Calculated properties

DFT-HSE06 predicts that Lu on Hf's site next to Si on Hf's site in monoclinic HfO2 (P21/c) (charge 0, spin 1/2, about C1 symmetry, nucleus: Hf with 7 O at 2.05 to 2.23 Å, 2.16 Å from the atom with the most spin) (remark: a lower, rearranged state exists) has a net spin on the atom (in its Voronoi cell) of -0.005 electrons and a net d spin on the atom (in its PAW sphere) of -0.004 electrons.